Calculated properties

According to PBEsol, Ba7Al4Ge9 (Fmm2) (r2SCAN structure, axes c < a < b) has a ballistic conductance per unit area across the (001) plane of 0.185 ×10¹⁵ S/m², a ballistic conductance per unit area across the (100) plane of 0.0782 ×10¹⁵ S/m², a ballistic conductance per unit area across the (010) plane of 0.0857 ×10¹⁵ S/m², a ballistic conductance per unit area across the (110) plane of 0.0837 ×10¹⁵ S/m², a ballistic conductance per unit area across the (101) plane of 0.153 ×10¹⁵ S/m² and a ballistic conductance per unit area across the (011) plane of 0.178 ×10¹⁵ S/m².
At the r2SCAN level, a Ga atom (bonded to 4 O; 3.95 Å from the defect) at an O vacancy (charge 0; the missing O was bonded to 3 In and 1 Ga; nearest metals In at 1.7 Å, In at 2.0 Å, Ga at 2.2 Å, In at 2.7 Å and Ga at 3.3 Å) in amorphous In-Ga mixed oxide with a molar In-to-Ga ratio of 2:1 (remark: not checked against measurements; a learned potential made the glass; includes a lasting rearrangement of the glass; with the core hole its sign may differ) shows an initial-state chemical shift of the Ga 1s binding energy from its mean in the defect-free film of 0.16 eV and an initial-state contribution to the Ga 1s binding energy shift, referenced to the same atom with no defect present of -0.08 eV.
At the RPBE//rev-vdW-DF2 level, the reaction MoF* → Mo* + F* on Mo(321) precovered with 5.4 F per nm² (cell cross-section 1.11 nm^2) shows an E<sub>TS</sub>(covered) − E<sub>TS</sub>(clean), both relative to the gas phase of 1.25 eV.
According to r²SCAN+rVV10//rev-vdW-DF2, cyclo[C(CH(CH)(CH2))CCHC(CH3)(O)CCH] adsorbed on Ru(10-15) (remark: the same calculation in rev-vdW-DF2 missed its lab check) has a formation energy referenced to gas-phase CH<sub>4</sub>, H<sub>2</sub>O and H<sub>2</sub> of 9.68 eV.
At the ωB97X-D3(BJ) level, the gas-phase TS for protolytic formation of Ti(NH<sub>2</sub>NH)Br<sub>3</sub> from TiBr<sub>4</sub> and N<sub>2</sub>H<sub>4</sub> with release of HBr (step 2 of 2 on the singlet surface) shows a r_H–Br (bond formed during the reaction) of 1.69 angstrom and a Mayer bond order for the hydrogen–bromine bond established in the course of the reaction of 0.61.
According to binary-encounter-Bethe (BEB) theory on Hartree-Fock orbitals with an ωB97M-V threshold, gaseous In(OMe)2 (name: dimethoxoindium) (remark: not checked against measurements) has an electron-impact total ionization cross section (TICS) at 70 eV of 12.4 Å², an electron-impact total ionization cross section (TICS) at 100 eV of 12.5 Å², an electron-impact total ionization cross section (TICS) at 200 eV of 10.5 Å², an electron-impact total ionization cross section (TICS) at 500 eV of 6.49 Å² and an electron-impact total ionization cross section (TICS) at 1000 eV of 4.03 Å².
At the r²SCAN (VASP) level, Hf on Si's site at the extrinsic stacking fault on (111) in Si (Fd-3m) (charge 0) (remark: not checked against measurements; a lower structure may be missing) shows a segregation energy at the site closest to the fault plane (negative = bound) of -0.426 eV and a Δγ per 1% of sites (dilute random solution estimate) of -19.9 mJ/m².
At the r²SCAN-D4/SMD//B3LYP-D4 with 12 explicit outer waters level, the aqueous equilibrium [Cu(H2O)6]²⁺ + NH3 ⇌ [Cu(NH3)(H2O)4]²⁺ + 2 H2O (remark: the same calculation in ωB97M-V/SMD missed its lab check; the method's mean absolute error on like measurements is 1.9 log units) shows a lg K for complex formation at 25 °C of 7.3.